DFT results

lanthanum chromate(V) in I4_1/a, No. 88 by PBEsol+DMFT → largest persistent d-electron local moment in the paramagnet 0.917 μ_B, largest equal-time local magnetic moment of any d shell 1.784 μ_B, QP mass enhancement 2.147